At the PBEsol+DMFT level, MgRuIrGe (F-43m) shows a largest lasting moment of a d shell in the paramagnet of 0.054 μB, a largest instantaneous moment of a d shell of 1.364 μB and a mass enhancement of the quasiparticles of 1.095.
At the DFT-PBEsol level, YHf2NbO8 (I-4) (remark: doubtful: the cell is unstable against strain in DFT) shows an elastic constant C11 of 336.1 GPa, an elastic constant C12 of 110.8 GPa, an elastic constant C13 of 91.46 GPa, an elastic constant C33 of 290.2 GPa and an elastic constant C44 of 30.51 GPa.
At the DFT-PBEsol level, NaCaP (P-62m) shows an elastic constant C13 of 22.74 GPa, an elastic constant C33 of 99.77 GPa, an elastic constant C44 of 34.75 GPa, a Poisson's ratio (Hill average) of 0.206, a longitudinal speed of sound in a polycrystal of 6.193 km/s and a transverse speed of sound in a polycrystal of 3.768 km/s.
At the TM level, Rb2PdF2Cl2 (Pmm2) shows a volume of 24.8 Å³/atom.
According to PET-MAD-S 1.6 (machine-learned potential), AlIn3N2PAs (P1) (-3% uniaxial strain along [001], other dimensions held) has a lowest optical phonon at the zone centre (negative if imaginary) of 82.66 cm⁻¹.
According to TASK, NbS2 (C2/m) has a density of states within about 0.4 eV of the Fermi level of 0.497 states/eV per atom.
At the DFT (r2SCAN) level, Ti4Pt4PbSi3 (I-42m) (remark: doubtful) shows a mean electron effective mass of 0.66 m_e.
At the DFT (LDA) level, AgMn2InTe4 (I-42m) (-1.5% biaxial strain in the (001) plane) shows a largest spin moment on one atom of 4.581 μB.